DFT results

Q: What does DFT (PBEsol) give for CsLuS2 (cesium lutetium sulfide) in P63/mmc, no. 194?
A: The formation energy is -1.9 eV per atom.

Task: estimate the MACE-MPA-0 (machine-learned potential) result for Mg2CdZnO4 (magnesium cadmium zinc oxide) in P-4m2, no. 115.
Answer: cell volume per atom 13 Å³ per atom